Calculated properties

compound, space group, functional, remark, bulk modulus [GPa]
W₂Nb₂S₄TeSe₃, Pm, rVV10, -, 47
Pt₂CuIn, Pmmm, GGA-PBEsol, -, 197
CaMgS2, R-3m, GGA-PBEsol, -, 69
Cs₂AgAuTe₂, P-6m2, N12, -, 25
HfSe₂Br₂, C2/m, PET-OMAD-S+D3(BJ) (machine-learned potential), -, 30
SrCaZn, P4/nmm, GGA-PBEsol, -, 23
PbCdSn₂TeSe₃, Pmmm, GGA-PBEsol, -, 56
Ba2V2Se2OF2, I4/mmm, HSE, not the ground state, 67